With optB88-vdW, we obtain for WMo3Te8 (space group Imm2) (-2.4% (001) biaxial strain) a CBM effective mass of 0.47 m₀.